Computed values

With DFT-LDA, we obtain for cubic perovskite rubidium magnesium trifluoride (space group Pm-3m) a formation enthalpy of -3.77 eV atom⁻¹. With DFT (PBEsol), we obtain for Ni3Pt (space group Imm2) a magnetization M of 0.57 μB/atom. In experiments on Ni0.75Pt0.25 (alloy), the saturation moment per atom is 0.44 μB. Calculations on Mg3PdCo8 (space group P-4m2) with EAM (force field) yield a polycrystalline shear modulus in the Voigt-Reuss-Hill approximation of 52.25 GPa, an E_VRH of 139.7 GPa, a second-order elastic constant C11 of 213.1 GPa, a second-order elastic constant C12 of 101.7 GPa, a second-order elastic constant C13 of 112.0 GPa and a second-order elastic constant C33 of 205.6 GPa. With DFT (PBE), we obtain for Sc2TaNbSe6 (space group R3) (under 0.5 GPa) a mean atomic volume of 22.4 Å^3/atom. Calculations on CdZn3S3Se (space group Cm) (ε_biax = +1.6% in the (001) plane) with r2SCAN meta-GGA yield an E_strain of 3.403 meV/atom and an average in-plane stress (tensile positive) of 1.543 GPa. Calculations on CuCo2Te4 (space group Fd-3m) with MACE-MPA-0 (machine-learned potential) yield a mean atomic volume of 22.2 Å^3/atom. With GFN1-xTB (tight binding), we obtain for In2Al3P3As2 (space group R3m) (+1.6% biaxial strain in the (0001) plane) an E_strain of 4.412 meV/atom and an average in-plane stress (tensile positive) of 1.894 GPa. Calculations on Pb6C5Ge (space group Cm) with DFT (PBE) yield a calculated density of 9.027 g/cm^3, an average nearest-neighbor distance of 2.353 Å, a lattice parameter a of 17.18 Å, a unit-cell parameter b of 3.843 Å, a c-axis lattice parameter of 7.874 Å and an angle between the a and c axes of the conventional cell of 103.2 deg. Calculations on LaYAl2O6 (space group I-42m) (+2.4% (001) biaxial strain, out-of-plane dimension fixed) with HSE06@PBE yield a theoretical band gap of 5.53 eV. With r2SCAN+D3(BJ), we obtain for ZrSe2 (space group P42/nmc) a ΔE (vs. P21/c phase) of 187.6 meV/atom. With DFT (PBEsol), we obtain for Au3SbBi2 (space group P3m1) a formation enthalpy of 0.23 eV atom⁻¹. With DFT (PBEsol), we obtain for alpha-tellurium(IV) oxide a ΔE (vs. P212121 phase) of -8.88 meV/atom.